At the DFT (r2SCAN) level, a nearest-neighbor Fe_{Ga}–Li_{i} pair in wurtzite gallium(III) nitride (charge 0, Cs symmetry, local vibrational mode: the 5th highest of 6, mostly of atoms other than the defect's Li, in a phonon gap) (remark: its lab check passed, but had no case like this) shows an isotope shift Δω of the harmonic mode frequency for the ⁶Li defect relative to the ⁷Li defect of 0.3 cm⁻¹.